With hybrid DFT (HSE06), we obtain for the Sn_Hf defect in monoclinic HfO₂ (total magnetic moment 0 μB for q = 0 and 1 μB for q = -1) (remark: one charge is never the lowest (negative U); from an extrapolated curve; such barriers missed their lab check, and real ones can be far lower) a classical capture barrier from the configuration-coordinate curves (electron capture at charge 0) of 0.01 eV and a Marcus capture barrier (electron capture at charge 0) of 0.02 eV.